Simulation summary

HSE06 predicts that Sr2Ag (1 0 0) (space group Pnma) (8.8 Å film) (remark: doubtful: it includes the strain energy of another functional's geometry) has a surface energy per unit area of 0.4 J/m2. HSE06 predicts that a (11-20) film of RbPdF6 (about 8 Å thick (on the ordered crystal's own axes), with Br for the outermost F) has a workfunction of 6.5 eV.